Simulation summary

Crystal	Symmetry	Case	Theory	Result	observed
monoclinic TiNbS4	P2/m, no. 10	(001) face	r²SCAN+rVV10	work function 5.63 eV	-
trigonal ordered TaGe0.25Si1.75	P3_212, no. 153	-	r²SCAN	root-mean-square Fermi velocity 4.14 10⁵ m/s; plasma frequency along a 2.84 eV; plasma frequency along b 2.84 eV; plasma frequency along c 3.62 eV	-
orthorhombic NaLi2PO4	Pmn2_1, no. 31	-	r²SCAN	magnetic moment 0.00 μB/atom	-
rhombohedral ordered Sn0.5Ge0.5Te	R3m, no. 160	-	HSE06 with spin-orbit coupling	share of the conduction edge's spins on one axis in HSE06 51 %; spin splitting at the conduction edge in HSE06 89 meV; band gap with spin-orbit coupling in HSE06 0.40 eV; spin splitting at the valence edge in HSE06 124 meV; linear coefficient of the conduction edge's spin splitting in HSE06 2.01 eV Å; overall share of the conduction edge's spins on one axis in HSE06 37 %	-
rhombohedral ordered Hf0.5Ti0.5V2	R3m, no. 160	-	r²SCAN	volume 15.9 Å³/atom	-
hexagonal K3Ti3Bi5Te	P-6m2, no. 187	-	r²SCAN+rVV10	density 6.30 g/cm³; energy above competing phases 34 meV/atom; cohesive energy 3.24 eV/atom; states at Fermi level 0.36 per eV per atom	-
NaFeNb2O6	P42/nmc	-	r²SCAN	largest atomic moment 3.34 μB; magnetisation 0.37 T; size of the spin polarisation at Fermi level 45 %; lead of parallel spins over the best other order 5 meV per magnetic atom	-
Sc3OsC4	Immm	-	r²SCAN+rVV10	density 6.76 g/cm³; energy above competing phases -5 meV/atom; cohesive energy 7.08 eV/atom; states at Fermi level 0.28 per eV per atom	-
cubic SiB2S3	Im-3, no. 204	-	a learned potential, at 300 K with vibrations, on a structure that the potential relaxed and DFT didn't	volume at 300 K with vibrations by a learned potential 20.87 Å³ per atom	-
hexagonal VOs3BeB7	P6_3mc, no. 186	-	phonons alone in r²SCAN, at 300 K	mean free path of electrons at 300 K in r2SCAN 8.8 nm	-
hexagonal InTiS2	P6_3/mmc, no. 194	-	r²SCAN	density 4.41 g/cm³; energy above competing phases 19 meV/atom; cohesive energy 4.43 eV/atom; states at Fermi level 0.51 per eV per atom	-
orthorhombic AlNOF4	Cmcm, no. 63	-	r²SCAN+rVV10	magnetic moment 0.00 μB/atom	-
orthorhombic RbCu2I3	Cmcm, no. 63	-	r²SCAN+rVV10	density 4.97 g/cm³; energy above competing phases 12 meV/atom; cohesive energy 2.93 eV/atom	-
tetragonal chromous fluoride	P4_2/mnm, no. 136	-	r²SCAN	density 3.60 g/cm³; energy above competing phases 104 meV/atom; cohesive energy 4.40 eV/atom	CrF2 (P21/c): cohesive energy 4.75 eV per atom (heats of formation); CrF2 (monoclinic, P21/c): density 3.79 g/cm³
Nb2MoSe	P4/nmm	-	r²SCAN	formation energy -0.43 eV/atom	-
rhombohedral TiTa3CoOs3Sb4	R3m, no. 160	-	r²SCAN	theoretical least direct gap 1.17 eV	-
Lu7BiMo4O24	P1	-	r²SCAN+U	density 8.16 g/cm³; energy above competing phases 3 meV/atom	-
orthorhombic Cs2WO2Cl4	Imm2, no. 44	-	r²SCAN	density 3.98 g/cm³; energy above competing phases -15 meV/atom; cohesive energy 4.25 eV/atom	-
orthorhombic BaTaVO6	Pmc2_1, no. 26	-	an optimally tuned hybrid with spin-orbit coupling	theoretical band gap 2.73 eV	-
Bi4Ru3IrO14	R-3m	-	r²SCAN	shear modulus 90 GPa; Young's modulus 233 GPa	-
orthorhombic SrMg(TeO3)2	Pnma, no. 62	-	r²SCAN	volume 16.6 Å³/atom	-
triclinic erbium borate	P-1, no. 2	-	r²SCAN+rVV10	density 7.69 g/cm³; energy above competing phases 41 meV/atom	-
BaSrSi	Pnma	-	r²SCAN	density 3.87 g/cm³; energy above competing phases -16 meV/atom; cohesive energy 3.31 eV/atom	-
C14H3F4	P-6	-	r²SCAN	contrast of the reflectance between polarisations at 633 nm 3 points; mean ε2 of the transitions between bands from 800 to 2500 nm 0.1; mean absorption of a small sphere in water from 700 to 1350 nm 28.0 μm² per μm³; mean absorption of a small sphere in water from 400 to 700 nm 3.1 μm² per μm³	-